Simulation summary

Crystal & Case & Functional & Remark & Result \\
\hline
hydroxylated monoclinic ZrO$_2$(001) surface (7.5 bridging OH/nm²) & C atom (in C9H24N3Zr; bonded to 3 H and N; one of 3 alike) of the adsorbed product of the step O-H* + Zr(NEtMe)4 → O-Zr(NEtMe)3* + HNEtMe, adsorbed at a surface density of 0.93 × 10¹⁴ per cm² & r2SCAN ΔSCF on r2SCAN+rVV10 geometries & its lab check passed, but had no case like this; the product may have lower forms & core-level C 1s binding energy (from the vacuum level of the adsorbate-free surface, calibrated to one measured line) 290.16 eV \\
Si(100)-(2×1) with every dimer capped by one NH$_2$ and one H, the NH$_2$ groups aligned on one side of the row & C atom (bonded to 3 H and C; one of 3 alike) of intact adsorbed GaEt3, adsorbed at a surface density of 0.85 × 10¹⁴ per cm² & PBEsol ΔSCF on r2SCAN+rVV10 geometries & its lab check passed, but had no case like this & core-level C 1s binding energy (from the vacuum level of the adsorbate-free surface, calibrated to one measured line) 288.47 eV \\
hydroxylated (-111) facet of m-HfO$_2$ bearing 2.3 terminal and 2.3 bridging OH groups plus 2.3 adsorbed H$_2$O per nm² & C atom (in C6H19HfN3; bonded to 3 H and N; C-N 1.46 Å; one of 4 alike) of reacted Hf(NMe2)4 (split into C6H19HfN3 (with H from the slab, on Hf and O) and C2H7N (with H from the slab, with no bond to the surface)), adsorbed at a surface density of 0.76 × 10¹⁴ per cm² & HSE06 ΔSCF on r2SCAN+rVV10 geometries & its lab check passed, but had no case like this; other products may be lower & core-level C 1s binding energy (from the vacuum level of the adsorbate-free surface, calibrated to one measured line) 289.96 eV \\
hydroxylated α-Al2O3(1-102), with 4.1 terminal OH and 4.1 bridging OH per nm² & C atom (bonded to H and 2 C; 3.2 Å above the adsorbate-free surface's top heavy atom) of intact adsorbed pyridine, coverage 0.82 per nm² & PBEsol ΔSCF on r2SCAN+rVV10 geometries & - & core-level C 1s binding energy (from the vacuum level of the adsorbate-free surface, calibrated to one measured line) 290.57 eV \\
bare Ta(110) & C atom (in C4F2; bonded to F and 2 C, and to Ta of the surface) of reacted hexafluorobutadiene (split into 4 × F (on Ta) and C4F2 (on Ta)), coverage 0.81 per nm² & r2SCAN ΔSCF on r2SCAN+rVV10 geometries & its lab check passed, but had no case like this; other products may be lower & core-level C 1s binding energy (from the Fermi level, calibrated to one measured line) 285.99 eV \\
clean bixbyite Y$_2$O$_3$(111) surface & C atom (in C5H7O2; bonded to 3 H and C; one of 2 alike) of reacted acetylacetone (enol) (split into C5H7O2 (on Y) and H (on O)), adsorbed at a surface density of 0.52 × 10¹⁴ per cm² & PBEsol ΔSCF on r2SCAN+rVV10 geometries & its lab check passed, but had no case like this; other products may be lower & core-level C 1s binding energy (from the vacuum level of the adsorbate-free surface, calibrated to one measured line) 290.32 eV \\
Ru(0001)-(1×1)-H with H in all fcc hollows & C atom (in a molecule with no bond to the surface; bonded to H and 2 C; one of 5 alike) of intact adsorbed benzaldehyde, adsorbed at a surface density of 0.99 × 10¹⁴ per cm² & PBEsol ΔSCF on r2SCAN+rVV10 geometries & its lab check passed, but had no case like this; a charge-transfer final state, so the main line may lie higher & core-level C 1s binding energy (from the Fermi level, calibrated to one measured line) 284.06 eV \\
adsorbate-free Cu(111) & C atom (bonded to 2 H and 2 C; one of 2 alike) of intact adsorbed 3-hexyne, adsorbed at a surface density of 0.67 × 10¹⁴ per cm² & RPBE ΔSCF on r2SCAN+rVV10 geometries & its lab check passed, but had no case like this & core-level C 1s binding energy (from the Fermi level, calibrated to one measured line) 284.66 eV \\
adsorbate-free Re(0001) & C atom (in C3H9Si; bonded to 3 H and Si; one of 2 alike) of the adsorbed product of the step SiMe3(NMe2) → SiMe3* + NMe2*, adsorbed at a surface density of 0.95 × 10¹⁴ per cm² & r2SCAN ΔSCF on r2SCAN+rVV10 geometries & its lab check passed, but had no case like this; the product may have lower forms & core-level C 1s binding energy (from the Fermi level, calibrated to one measured line) 283.72 eV \\
Ge(100)-(2×1), with one OH and one H on each dimer, and every OH on the same side of the row & C atom (in C9H17N2Zr; bonded to H, 2 C and Zr; one of 5 alike) of the adsorbed product of the step O-H* + ZrCp(NMe2)3 → O-Zr(C5H5)(NMe2)2* + HNMe2, coverage 0.78 per nm² & PBEsol ΔSCF on r2SCAN+rVV10 geometries & its lab check passed, but had no case like this; the product may have lower forms & core-level C 1s binding energy (from the vacuum level of the adsorbate-free surface, calibrated to one measured line) 289.40 eV \\
amorphous SiO$_2$ with 4.1 OH groups/nm² & C atom (in C2H7O2Si; bonded to 3 H and O) of the adsorbed product of the step O-SiMe(OMe)2* + H2O → O-SiMe(OH)(OMe)* + MeOH (earlier: SiMe(OMe)3 binds at O-H and loses OMe as MeOH), adsorbed at a surface density of 0.69 × 10¹⁴ per cm² & PBEsol ΔSCF on r2SCAN+rVV10 geometries & its lab check passed, but had no case like this; one small patch, and a learned potential made the glass; the surface is metastable, as it has a lower form; the product may have lower forms & core-level C 1s binding energy (from the vacuum level of the adsorbate-free surface, calibrated to one measured line) 292.16 eV \\
adsorbate-free Mo(110) & C atom (bonded to H and 2 C, and to Mo of the surface; C-C 1.43 to 1.45 Å, C-surface Mo 2.20 Å; one of 2 alike) of intact adsorbed SiPh(OMe)3, adsorbed at a surface density of 0.65 × 10¹⁴ per cm² & PBEsol ΔSCF on r2SCAN+rVV10 geometries & its lab check passed, but had no case like this & core-level C 1s binding energy (from the Fermi level, calibrated to one measured line) 284.08 eV \\